crystal	symmetry	functional	remark	E$_{form}$ [eV per atom]
GeZrO$_3$	No. 38	r²SCAN	doubtful: it includes the strain energy of another functional's geometry	-2.53
VMo$_2$TaC$_4$	No. 160	PET-OMAD-S (machine-learned potential)	-	-0.26